Calculated properties

clean surface of InGaZnO4 in the amorphous phase, O atom (in OH; bonded to H, and to Ga and In of the surface) of reacted H2O (split into OH (on Ga and In) and H (on O)), coverage 0.86 per nm²; PBEsol ΔSCF on r2SCAN+rVV10 geometries (remark: not checked against measurements; one small patch, and a learned potential made the glass; other products may be lower); O 1s CLS relative to O coordinated to 2 H in an isolated H2O molecule: -1.57 eV
amorphous phase of In-Ga-Zn-O with 2:1:1 cation stoichiometry, O atom (neighbours Zn at 1.89 Å (which has 3 O), Zn at 2.00 Å (4 O), In at 2.11 Å (5 O), In at 2.26 Å (6 O); 2.7 Å from the defect) at an O vacancy holding one H (charge +1; as H on metal; the missing O was bonded to 2 In and 2 Zn; nearest metals Zn at 2.0 Å, In at 2.2 Å, In at 2.2 Å, Zn at 2.5 Å and Zn at 3.5 Å); LAK ΔSCF on r2SCAN geometries (remark: not checked against measurements; a learned potential made the glass; without the cell's charged background, about 0.2 eV higher per unit of positive charge); O 1s XPS binding energy shift vs. the mean over O atoms in the defect-free film: 0.76 eV
(-111)-oriented monoclinic HfO2 after surface hydroxylation (2.3 × 10¹⁴ terminal and 2.3 × 10¹⁴ bridging OH groups/cm²), O atom (in C8H21HfN2O; bonded to H and Hf, and to Hf of the surface; donating an H bond to O) of the adsorbed product of the step O-Hf(NEt2)3* + H2O → O-Hf(NEt2)2(OH)* + HNEt2 (earlier: Hf(NEt2)4 binds at O-H and loses NEt2 as HNEt2), coverage 0.76 per nm²; r2SCAN ΔSCF on r2SCAN+rVV10 geometries (remark: not checked against measurements; the product may have lower forms); O 1s CLS relative to O coordinated to 2 H in an isolated H2O molecule: -3.20 eV; O 1s initial-state shift vs. O bound to 2 H in H2O(g): 0.15 eV; core-hole screening part of the O 1s CLS relative to O coordinated to 2 H in an isolated H2O molecule: -3.35 eV
α-quartz silicon(IV) oxide in P3221, No. 154, Ge replacing Si paired with interstitial O, charge -2, atom: O with 1 Si at 1.67 Å and 1 Ge at 1.86 Å, part of the defect; HSE06 ΔSCF on r2SCAN geometries (remark: such values missed their lab check); O 1s core-level shift relative to the perfect crystal: -4.55 eV
amorphous In-Ga-Zn oxide (In:Ga:Zn = 1:1:4), O atom (neighbours Ga at 1.86 Å (which has 4 O), Zn at 1.93 Å (4 O), In at 2.28 Å (5 O), In at 2.63 Å (4 O); 2.73 Å from the defect) at an O vacancy (charge 0; the missing O was bonded to 2 In and 2 Zn; nearest metals In at 1.8 Å, In at 2.2 Å, Zn at 2.4 Å, Zn at 3.0 Å and Zn at 3.4 Å); HSE06 ΔSCF on r2SCAN geometries (remark: not checked against measurements; a learned potential made the glass; it may ionize in a larger cell); O 1s XPS binding energy shift vs. the mean over O atoms in the defect-free film: 0.27 eV
hydroxylated (0001) surface of hexagonal La2O3 with 10.0 OH groups per nm², surface O atom (bonded to 5 La; 3.2 Å below the surface's top heavy atom; one of 4 alike); r2SCAN ΔSCF on r2SCAN+rVV10 geometries (remark: its lab check passed, but had no case like this; one of several forms of this termination; the surface is metastable, as it has a lower form; the substrate's O line converged slowly; a little less sure, as it converged slowly); O 1s core-level shift with respect to the substrate line: -0.18 eV; final-state (screening) contribution to the O 1s binding energy shift from the substrate line: 0.00 eV
amorphous In2O3, O atom (of those within 4 Å) whose 1s level changes most at an O vacancy holding two H (charge 0); LAK ΔSCF on r2SCAN geometries (remark: not checked against measurements; a learned potential made the glass; some sites aren't minima in HSE06; some sites include a lasting rearrangement of the glass); average O 1s chemical shift from the mean oxygen binding energy in the defect-free film (4 sites): -0.06 eV; shift in O 1s core-electron binding energy (ΔCEBE) from the O average of the film without defects, minimum of 4 sites: -0.34 eV; shift in O 1s core-electron binding energy (ΔCEBE) from the O average of the film without defects, maximum of 4 sites: 0.25 eV; dispersion (1 s.d.) of oxygen 1s core-level shifts among 4 sites: 0.25 eV
amorphous SiO2 on rutile SnO2(101), O atom (bonded to 2 Si at 1.60 to 1.61 Å with an angle of 138°; 6.4 Å into the amorphous SiO2 from the interface) in a stack; PBEsol ΔSCF on HSE06 geometries (remark: atoms' shifts narrowly missed their lab check; one small model of the interface; includes this model's interface dipole); core-level O 1s binding-energy shift (relative to the mean line inside the rutile SnO2): 1.09 eV; initial-state part of the O 1s shift (relative to the mean line inside the rutile SnO2): -0.68 eV; final-state (screening) part of the O 1s shift (relative to the mean line inside the rutile SnO2): 1.77 eV